Simulation summary

1. Mg<sub>2</sub>Au<sub>2</sub>Al (space group I4mm, no. 107): r²SCAN width of the hyperbolic range of photon energy 0.00 eV, chroma C* 2, lightness L* 90, redness a* 2, yellowness b* -1, least plasma energy over polarisations 5.68 eV
2. ZnC<sub>2</sub> (space group P-6m2, no. 187): r2SCAN+rVV10 width of the hyperbolic range of photon energy 1.17 eV, chroma C* 19, lightness L* 61, redness a* 3, yellowness b* -18, least plasma energy over polarisations 0.05 eV
3. Ag<sub>4</sub>BrF<sub>2</sub> (space group P4/mmm, no. 123): r2SCAN+rVV10 width of the hyperbolic range of photon energy 0.11 eV, chroma C* 18, lightness L* 40, redness a* 1, yellowness b* -18, least plasma energy over polarisations 3.04 eV
4. BaIn<sub>4</sub> (space group I4/mmm, no. 139): r²SCAN width of the hyperbolic range of photon energy 0.17 eV, chroma C* 4, lightness L* 82, redness a* -1, yellowness b* -4, least plasma energy over polarisations 2.54 eV
5. MgBe<sub>13</sub> (space group Fm-3c, no. 226): r²SCAN width of the hyperbolic range of photon energy 0.00 eV, chroma C* 5, lightness L* 83, redness a* -5, yellowness b* 1, least plasma energy over polarisations 3.64 eV
6. MgPt<sub>2</sub>ZnSn<sub>2</sub> (space group P-4m2, no. 115): r2SCAN+rVV10 width of the hyperbolic range of photon energy 0.00 eV, chroma C* 44, lightness L* 89, redness a* -5, yellowness b* 44, least plasma energy over polarisations 6.72 eV
7. half-Heusler LiInGe: r²SCAN width of the hyperbolic range of photon energy 0.00 eV, chroma C* 1, lightness L* 74, redness a* 1, yellowness b* 0.00, share of sunlight that a flat surface absorbs 52 %
8. Th<sub>2</sub>NiAs<sub>2</sub>Po<sub>4</sub> (space group Amm2, no. 38): r2SCAN+rVV10 width of the hyperbolic range of photon energy 1.45 eV, chroma C* 5, lightness L* 74, redness a* 2, yellowness b* 4, least plasma energy over polarisations 0.75 eV
9. MgPtSn (space group P4<sub>2</sub>/mmc, no. 131): r²SCAN width of the hyperbolic range of photon energy 0.00 eV, chroma C* 17, lightness L* 82, redness a* 5, yellowness b* 17, least plasma energy over polarisations 4.97 eV
10. Y2TlGe2 (space group P4/mbm): r²SCAN width of the hyperbolic range of photon energy 0.00 eV, chroma C* 4, lightness L* 78, redness a* 0.00, yellowness b* 4, least plasma energy over polarisations 3.40 eV
11. K<sub>3</sub>Au<sub>2</sub>Hg (space group Cmcm, no. 63): r2SCAN+rVV10 width of the hyperbolic range of photon energy 0.65 eV, chroma C* 12, lightness L* 57, redness a* 5, yellowness b* -11, least plasma energy over polarisations 2.20 eV
12. Ta<sub>2</sub>B (space group I4/mcm, no. 140): r²SCAN width of the hyperbolic range of photon energy 0.00 eV, chroma C* 2, lightness L* 76, redness a* 1, yellowness b* -1, least plasma energy over polarisations 3.71 eV